orthorhombic Nb5Ge (space group #65), chlorine interstitial by r2SCAN meta-GGA → change of the cell's net moment with one Cl atom added 0.00 μB
orthorhombic cobalt monoboride (CoB) (space group #62), chlorine interstitial by r2SCAN meta-GGA → change of the cell's net moment with one Cl atom added 0.14 μB
cubic Sc3ZrN3 (space group #217), chlorine interstitial by r2SCAN meta-GGA → change of the cell's net moment with one Cl atom added 0.00 μB
monoclinic La2MgNbO6 (space group #14), chlorine interstitial by r2SCAN meta-GGA → change of the cell's net moment with one Cl atom added -3 μB
V3C2 (space group Cmcm), interstitial Cl by r2SCAN meta-GGA → change of the cell's net moment with one Cl atom added 0.00 μB
Y2Zr2N3 (space group C2/m), interstitial Cl by r2SCAN meta-GGA → change of the cell's net moment with one Cl atom added 0.00 μB
hexagonal Hf2GaC (space group #194), chlorine interstitial by r2SCAN meta-GGA → change of the cell's net moment with one Cl atom added 0.00 μB
rhombohedral Zr4CN3 (space group #166), chlorine interstitial by r2SCAN meta-GGA → change of the cell's net moment with one Cl atom added 0.00 μB
monoclinic Sc5TaN6 (space group #12), chlorine interstitial by r2SCAN meta-GGA → change of the cell's net moment with one Cl atom added 0.00 μB
monoclinic V5C2 (space group #15), chlorine interstitial by r2SCAN meta-GGA → change of the cell's net moment with one Cl atom added 0.00 μB
monoclinic Hf5ZrN5 (space group #12), chlorine interstitial by r2SCAN meta-GGA → change of the cell's net moment with one Cl atom added 0.00 μB
Pd7B3 (space group P63mc), interstitial Cl by r2SCAN meta-GGA → change of the cell's net moment with one Cl atom added 0.00 μB
NiPdSi2 (space group P21/m), interstitial Cl by r2SCAN meta-GGA → change of the cell's net moment with one Cl atom added 0.00 μB